DFT results

According to PW6B95-D3(BJ)//ωB97X-D3(BJ), an intermediate of the gas-phase ligand exchange Hf(N(CH3)2)3Cp + AlH3 → HfH(N(CH3)2)2Cp + AlH2(N(CH3)2) (singlet, with both the old and the new bonds) (remark: not checked against measurements) has an enthalpy at 298 K relative to the separated reactants of -170.0 kJ/mol.
According to ωB97M-V//ωB97X-D3(BJ), the reactant complex of the gas-phase oxidative addition NbHCp2 + HCl → NbH2Cp2Cl (triplet spin state) (remark: not checked against measurements) has an enthalpy at 298 K relative to the separated reactants of -29.4 kJ/mol.